Simulation summary

r²SCAN+rVV10 run on Ru(0001) with a (2×2) O adlayer at quarter-monolayer coverage in hcp hollows, band of the Al-C stretch of CH3 bonded to Al (mixed with the rock of CH3 bonded to Al; one mode per cell) at the reacting site after the step AlMe3 → AlMe2* + Me*, computational cell 1.0 nm² in area (remark: such values missed their lab check in r2SCAN+rVV10; the product may have lower forms) finished: harmonic vibrational frequency = 672 cm^-1